Calculated properties

compound	space group	functional	rubidium electric field gradient (V_zz) [×10²¹ V/m²]	asymmetry parameter of the electric field gradient at Rb	Rb NQCC (absolute value) [MHz]	highest ν_NQR(Rb) [MHz]	strontium electric field gradient (V_zz) [×10²¹ V/m²]	asymmetry parameter of the electric field gradient at Sr
monoclinic RbSrZnBr5	No. 15	r2SCAN+rVV10	4.03	0.64	13.0	6.93	-6.27	0.22